DFT-PBEsol run on antiperovskite Ca3PbO finished: lowest optical-branch frequency at the BZ center (negative for an imaginary mode) = 87.13 cm-1
MACE-MPA-0 (machine-learned potential) run on HfZr2TaN4 (P4mm) finished: lowest optical-branch frequency at the BZ center (negative for an imaginary mode) = 76.94 cm-1
PBE+D4 run on Al2SeS (P-6m2) finished: lowest optical-branch frequency at the BZ center (negative for an imaginary mode) = 26.05 cm-1
PET-OMat-S (machine-learned potential) run on YPtSb (F-43m), +2% biaxial strain in the (001) plane finished: lowest optical-branch frequency at the BZ center (negative for an imaginary mode) = 113.3 cm-1
PET-OMat-S (machine-learned potential) run on ZrTa3C4 (Pmmm) finished: lowest optical-branch frequency at the BZ center (negative for an imaginary mode) = 80.74 cm-1
DFT-PBEsol run on GaAl2PAs2 (P3m1) finished: lowest optical-branch frequency at the BZ center (negative for an imaginary mode) = 61.07 cm-1, orientationally averaged electronic relative permittivity εr,∞ = 10.25, long-wavelength index of refraction (isotropic average) = 3.202
PET-OMat-S (machine-learned potential) run on CuAu-ordered Ga2SbAs (P-4m2), +0.5% biaxial strain parallel to (001) finished: lowest optical-branch frequency at the BZ center (negative for an imaginary mode) = 64.06 cm-1
DFT-PBEsol run on SrAlGeH (P3m1) finished: lowest optical-branch frequency at the BZ center (negative for an imaginary mode) = 119.3 cm-1